With r2SCAN+rVV10, we obtain for Y2FeC2 [C2/m] a largest local moment of 1.97 μ_B, a Js of 0.00 T, a magnitude of the spin polarization at the Fermi level of 0.00 % and an E(lowest non-FM order) − E(FM) of -139 meV per magnetic atom.
Calculations on K3Zn2HF6 [I4/mmm] with HSE yield a calculated direct band gap of 6.45 eV.
With r²SCAN, we obtain for neutral V(Mn) in Mn2Al13 [P-1] a vacancy-induced change in total magnetic moment of 2.08 μ_B.
Calculations on chalcopyrite BeSiAs2 with r²SCAN yield a heat of formation of -0.29 eV per atom.